{"formula": "Hf(MeCp)(CH3) adsorbed on Hf/N-terminated HfN(100)", "xc": "rev-vdW-DF2", "minimum adsorbate–surface Hf–N distance [Å]": 2.11, "shortest Hf_ads–Hf_surf distance [Å]": 3.09, "minimum adsorbate–surface C–Hf distance [Å]": 2.52, "longest Hf-C bond length in the adsorbate [Å]": 2.56, "length of the longest C-C bond within the adsorbed species [Å]": 1.50}